Task: estimate the HISS result for an O vacancy with added 2 H near the interface of amorphous HfO2 on amorphous SiO2 (model 2) (0.3 Å into the amorphous HfO2 from interface 1) (remark: one site in one model; a lower structure may be missing; the passivant doesn't stay bonded at the defect; includes a wider rearrangement of the stack; an unsure charge correction; not checked against measurements).
Answer: DFT reaction energy of passivation against H₂ molecules, EF at mid-gap in amorphous HfO₂ (negative values exothermic) -0.45 eV

Task: estimate the r2SCAN result for Mg at the coincidence boundary between Mo (110) and hexagonal wurtzite AlN (0001̄) terminated by N (0.84 nm² of interface per solute atom, surface cell ratio 6:5, relative rotation 19.5°, residual AlN strain 1.4% / -0.6%) (remark: this method missed its lab check; an idealized interface, with no sites tried inside the AlN).
Answer: effect of solute on work of separation, per solute atom, Rice-Wang (positive = cohesion-enhancing, negative = embrittling), Mo-side fracture surface carrying the solute -0.12 eV and work of separation with solute minus that without, per area (solute on the Mo side of the fracture) -0.02 J m-2

Q: What does harmonic transition-state theory on rev-vdW-DF2 give for the reaction Al(CH3CH(CH2)CH3)(EtCp)* → Al(EtCp)* + CH3CH(CH2)CH3* on Al-terminated Ni2Al3(10-11) (remark: this method missed its lab check on barriers; an adsorbate's ring lies on the surface, and has nearly left its metal)?
A: The log10 of the rate constant of the forward reaction in s⁻¹ at 200 °C is 6.6, the log10 of the rate constant of the forward reaction in s⁻¹ at 300 °C is 7.7 and the log10 of the rate constant of the forward reaction in s⁻¹ at 400 °C is 8.4.

Task: estimate the ωB97X-D3(BJ) result for the gas-phase ligand exchange Sc(Me-amd)3 + BH3 → ScH(Me-amd)2 + BH2N(C(CH3)(NCH3))(CH3) (Me-amd: N,N'-dimethylacetamidinate).
Answer: TS entropy at 298 K and 1 bar relative to separated reactants (singlet pathway, step 1 of 2) -134.6 J/(mol K) and zero-point energy contribution to the transition-state enthalpy relative to the separated reactants (singlet pathway, step 1 of 2) 6.3 kJ/mol